Calculated properties

1. B1 calcium polonide: GAM bulk modulus 28 GPa
2. Co2 Cu1 Pt2 (Imm2): SevenNet-0 (machine-learned potential) bulk modulus 168 GPa
3. Cr1 Mo2 W1 (P4mm): PET-OMat-S (machine-learned potential) bulk modulus 252 GPa
4. Cu3 Mo1 Ni3 Ru1 (Pmm2): r²SCAN bulk modulus 216 GPa
5. Ge5Te6 (C2/m): PBEsol bulk modulus 46 GPa
6. Pd3Tl2SeS (R3m): HSE06 bulk modulus 55 GPa
7. Ni2 Pd1 Sn4 (R-3m): MACE-MPA-0 (machine-learned potential) bulk modulus 88 GPa
8. Ag1 Cu1 Mg1 S4 Ti1 (I-4): r²SCAN bulk modulus 69 GPa
9. F6 Ni2 Sr1 (P-31m): SevenNet-0 (machine-learned potential) bulk modulus 72 GPa
10. Cu4 Ge2 Hg1 S2 Se6 Zn1 (Cm): PET-OMAD-S (machine-learned potential) bulk modulus 67 GPa
11. Co1 Ru2 Sc3 (P4/mmm): MACE-MPA-0 (machine-learned potential) bulk modulus 136 GPa
12. Au4 Hf1 Ti3 (Fmm2): PBEsol bulk modulus 145 GPa